Formula  Space group  Case  Method  Remark  Result
Mn2Ge2Se3Te  Pm, #6  -2.4% uniaxial strain along [100]  LDA (VWN)  -  net spin moment 1.17 μB per atom
MnRuAs  P-62m, #189  at 6 GPa  revPBE  -  density of states N(E) averaged over approximately E_F ± 0.2 eV 0.511 states/eV per atom; spin polarization near E_F -25.58 %; largest local spin magnetic moment μ_spin 3.407 Bohr magnetons
ordered Si0.5Ge0.5  I-4m2, #119  -2.4% biaxial strain in the (001) plane  GFN1-xTB (tight binding)  doubtful: the gap is so narrow that the bands may be crossed or inverted  computed minimum direct band gap 0.494 eV
Cd2SnZnO4  Pmm2  -  HSE06@PBE  -  computed minimum direct band gap 2.383 eV